Simulation summary

Ba₂SF₂ (P3̄m1) by DD-r2SCANH -> theoretical band gap 5.62 eV
Y2C electride (R-3m), -0.8% biaxial strain in the (0001) plane by optB88-vdW -> theoretical band gap 0.00 eV [measured: unstrained Y2C (R-3m): band gap = 0 eV (metallic, no gap)]
Hg₂Cd₄SeTe₅ (P3m1), on the lattice of Hg2Zn4SeTe5 by HSE06 hybrid DFT -> theoretical band gap 0.55 eV
Zn4GeSe5 (I4) by vdW-DF2 -> theoretical band gap 0.77 eV
VCr2SiC4 (P3m1) by AM05 -> theoretical band gap 0.00 eV
magnesium cadmium zinc telluride Mg₂CdZn₃Te₆ (P3m1), +0.8% biaxial strain in the (0001) plane by HSE06 hybrid DFT -> theoretical band gap 2.05 eV
Pb₂ZrTiO₆ (PZT 50/50) (Cm), -1.5% biaxial strain in the (010) plane by r2SCAN meta-GGA -> theoretical band gap 3.03 eV
AuAl (Pm-3m), on the lattice of PdAl by optB88-vdW -> theoretical band gap 0.00 eV [measured: unstrained AuAl (monoclinic B31, P21/m): band gap = 0 eV (metallic, no gap)]